Simulation summary

When CaInIO₆ [P3̄1c] is calculated with r2SCAN meta-GGA, the volume is 13.5 Å³ per atom.
We ran r2SCAN meta-GGA on ordered MgTe₀.₅S₀.₅ (102) [I4̄2d] and found that its ionization energy is 6.01 eV.
We ran r2SCAN meta-GGA on interstitial Zn in Zr5C3N2 [R-3m] and found that its binding energy of one added Zn atom is -6.23 eV, its voltage for one added Zn atom is -3.11 V, its volume that one added Zn atom takes up is 15.7 Å³ and its change of the cell's net moment with one Zn atom added is 0.00 μB.
When BaPbSi₂O₆ [Cmcm] is calculated with r2SCAN meta-GGA, the density is 5.26 g/cm³, the energy above competing phases is -18 meV/atom and the cohesive energy is 5.95 eV/atom.
When AgBi₂₄Sb₇Se₄₈ [Cm] is calculated with r2SCAN+rVV10, the bulk modulus is 31 GPa.
When In₇Te₁₀ [R32] is calculated with HSE06 hybrid DFT, the calculated least direct gap is 1.74 eV and the calculated band gap with spin-orbit coupling is 1.59 eV.
We ran DFT (PBEsol) on UIrGa₅ [P4/mmm] and found that its density is 10.52 g/cm³, its energy above competing phases is -98 meV/atom and its states at Fermi level is 0.35 per eV per atom.
When C₆Te₂F₁₂ [P2₁/c] is calculated with r2SCAN+rVV10, the magnetic moment is 0.00 μB per atom.
When Hf₈Te₇Se₃₂S [C2/m] is calculated with vdW-DF-cx, the density is 6.57 g/cm³ and the energy above competing phases is 79 meV/atom.
We ran r2SCAN+rVV10 on the (001) surface of MgHg2CdS4 [I-42m] and found that its ionization energy is 6.17 eV.
We ran r2SCAN+rVV10 on SrN2 [I4/mmm] and found that its elongation of the equilibrium shape is 1.28, its flatness of the equilibrium shape is 1, its share of the equilibrium shape on its main form of face is 72 %, its mean surface energy of the equilibrium shape is 0.638 J/m² and its formation energy of a 5 nm particle is -0.640 eV per atom.
When Dy₂CdTe₄ [Fd3̄m] is calculated with HSE06 hybrid DFT (remark: 4f levels left out), the calculated band gap is 0.62 eV.